Computed values

HSE06 hybrid DFT predicts that an As vacancy near the As-terminated In0.5Ga0.5As(001)/Al2O3 interface (9.7 Å into the In0.5Ga0.5As from interface 1, the upper As-terminated (001) face of In0.5Ga0.5As against Al2O3, at a site bonded to 2 Ga + 2 In) (remark: one site in one model; the defect moves or rebonds away from this site; not converged with the cell's size; this method missed its lab check) has an effective correlation energy U (charge -2) of -0.29 eV.
rev-vdW-DF2 predicts that SiH2CH3 on NbSi2(10-12) with Si termination and an I precoverage of 5.2 per nm² (1.53 nm² cell) (remark: this method missed its lab check on clean surfaces; the layer rearranges into a higher form than its reference, and a lower one may exist) has a formation energy (against CH4(g), SiH4(g) and H2(g)) of -0.43 eV and a change in adsorption energy from the clean surface (positive if weaker) of 0.43 eV.